Simulation summary

Compound	Symmetry	System	Theory	Remark	Result
As4 Ga7 P3	#44	neutral As-site vacancy (site 2 of 4), 28-atom supercell, elemental reference states	PET-MAD-S 1.6 (machine-learned potential)	-	formation energy E_f 3.3 eV
Ge2 Lu1 Mn2	#139	-	PBEsol+SOC	-	total magnetic moment per atom 0.8 μB/atom
Au6 In2 Sn1	#12	neutral In-site vacancy, 27 atoms per supercell	DFT (r2SCAN)	-	D(E) averaged from about 0.4 eV below to about 0.4 eV above EF 0.301 states/eV per atom
ordered AgCl0.5Br0.5	#122	I dopant on a Cl site, site fraction 1/8	hybrid DFT (HSE06)	doubtful: it includes the strain energy of another functional's geometry	ΔE_sub 0.3 eV